Computed values

Crystal & Space group & Case & Functional & Calculated E$_{gap}$ [eV] & observed \\
\hline
NiCoO$_2$ & R-3m & - & HSE06 & 0.0 & - \\
Zn$_6$S$_5$Te & Cm & +2% uniaxial strain along [010] & HSE06 & 1.9 & - \\
WMo$_2$STe$_3$Se$_2$ & Cm & - & BEEF-vdW & 1.1 & - \\
In$_4$NAs$_2$Sb & R3m & - & r2SCAN & 0.0 & - \\
TiZrSe$_3$Te & P3m1 & - & HSE06 & 0.0 & - \\
NiAu2Zn & Pmmm & - & HSE06 & 0.0 & - \\
Mn$_2$PtGe & P4/mmm & -2.4% uniaxial strain along [100] & HSE06 & 0.0 & - \\
β-cristobalite SiO2 & I-42d & - & HSE06 & 7.6 & SiO2 (amorphous, fused silica): band gap 9.0 eV (298 K) \\
potassium hexafluorostannate & P-31m & - & HSE06 & 7.9 & - \\
NiAs-type SnCu & P63/mmc & -2.4% biaxial strain in the (10-10) plane & PBEsol & 0.0 & - \\
Pb$_4$AsI$_5$ & C2/m & - & DSH & 1.4 & - \\
CuCl3 & C2/m & - & EV93 & 0.6 & - \\
CaAuAs & P-6m2 & +4.5% uniaxial strain along [1-100], other dimensions held & MN12-SX & 0.0 & - \\
TiVSeTe$_3$ & P3m1 & - & PBEsol+DMFT & 0.0 & - \\
TiSi$_4$TaC$_6$ & P3m1 & +2.4% biaxial strain in the (10-10) plane, other dimensions held & WC & 0.0 & - \\
MgZn$_2$SeTe$_2$ & P3m1 & - & r2SCAN & 1.1 & - \\